amorphous SiO2 with 4.1 OH per nm², reaction O-H* + Si(nPr)Cl3 → O-Si(nPr)Cl2* + HCl (Si(nPr)Cl3 = trichloro(propyl)silane), 1.45 nm² cell, gas at 10 Pa / transition-state theory on rev-vdW-DF2//r2SCAN+rVV10 (remark: not checked against measurements; one patch of a glass that a learned potential made; the slab has a lower form) / Arrhenius activation energy of desorption of the gaseous product (250 °C) 0.38 eV / log10 of the rate constant of desorption of the gaseous product in s⁻¹ (250 °C) 11.5